- Tl$_6$TeS$_2$ in P31m: HSE06, on the structure from r2SCAN+rVV10 optical dielectric constant ε$_∞$ calculated with HSE06 12.56
- NaB2AsO6 in P-31c: HSE06, on the structure from r2SCAN optical dielectric constant ε$_∞$ calculated with HSE06 2.86
- Ca3Sc2Si3O12 in Ia-3d: HSE06, on the structure from r2SCAN optical dielectric constant ε$_∞$ calculated with HSE06 3.17
- RbCdF3 in I4/mcm: HSE06, on the structure from r2SCAN optical dielectric constant ε$_∞$ calculated with HSE06 2.22
- RbAu$_3$Se$_2$ in P$\bar{3}$m1: HSE06, on the structure from r2SCAN+rVV10 optical dielectric constant ε$_∞$ calculated with HSE06 6.07
- Pb$_2$GaF$_7$ in Fm$\bar{3}$m: HSE06, on the structure from r2SCAN optical dielectric constant ε$_∞$ calculated with HSE06 3.65
- PtP$_2$H$_2$ in Pbca: HSE06, on the structure from r2SCAN+rVV10 optical dielectric constant ε$_∞$ calculated with HSE06 8.68
- LiTlMoO$_4$ in R3: HSE06, on the structure from r2SCAN optical dielectric constant ε$_∞$ calculated with HSE06 3.13